Computed values

ZnO, N incorporated on the O sublattice next to Na incorporated on the Zn sublattice, charge -1, spin 1/2, about C3v symmetry, nucleus: Zn with 4 O at 1.97 to 2.00 Å, 2.89 Å from the atom with the most spin by DD-PBE0 on HSE06 geometries (remark: the isotropic part lacks core polarization) -> ⁶⁷Zn isotropic hyperfine interaction A_iso -5.79 MHz, ⁶⁷Zn anisotropic hyperfine constant b (A∥ = a + 2b) 0.47 MHz